Simulation summary

monoclinic HfO2 (P21/c), Nb on Hf's site next to Sc on Hf's site, charge -1, spin 1/2, about C1 symmetry, nucleus: Hf with 7 O at 2.05 to 2.25 Å, 3.4 Å from the atom with the most spin by PBEsol on HSE06 geometries => integrated spin magnetization in the atom's Voronoi volume 0.013 electrons